Simulation summary

(-111)-oriented monoclinic ZrO2 after surface hydroxylation (4.5 × 10¹⁴ OH/cm² in bridging sites), surface Zr atom (bonded to 6 O, and to C of the adsorbate; 1.6 Å below the adsorbate-free surface's top heavy atom) beside intact adsorbed CO, at a coverage of 0.75/nm²
functional: r²SCAN ΔSCF on r²SCAN+rVV10 geometries
remark: its lab check passed, but had no case like this; less sure for a transition metal in a compound
binding energy offset of the zirconium 3d5/2 photoemission peak from the substrate's own peak: -0.22 eV
Zr 3d5/2 core-level shift excluding final-state screening, relative to the same line of the substrate: -0.34 eV
Zr 3d5/2 final-state shift vs. the substrate line: 0.12 eV